{"formula": "amorphous In-Ga-Zn oxide (In:Ga:Zn = 1:1:4)", "case": "O atom (bonded to 4 Zn at 1.89 to 2.08 Å), defect-free, quenched sample 4", "xc": "r²SCAN", "remark": "such values missed their lab check; a learned potential made the glass", "quadrupole coupling C_Q of ¹⁷O [MHz]": 2.08, "field-gradient asymmetry η": 0.07}